Crystal, Space group, Theory, Result
Ca4 In1 Mg1, C2/m, DFT-r2SCAN, In quadrupolar coupling constant C_Q (absolute value) 93.5 MHz; max. NQR freq. (In) 15.1 MHz
La2 Ni1 Ru2, Immm, DFT-r2SCAN, Ni quadrupolar coupling constant C_Q (absolute value) 12.8 MHz; max. NQR freq. (Ni) 7.00 MHz; V_zz(Ru) -7.93 ×10²¹ V/m²; EFG asymmetry parameter η at the Ru site 0.77; Ru quadrupolar coupling constant C_Q (absolute value) 88.3 MHz; max. NQR freq. (Ru) 24.2 MHz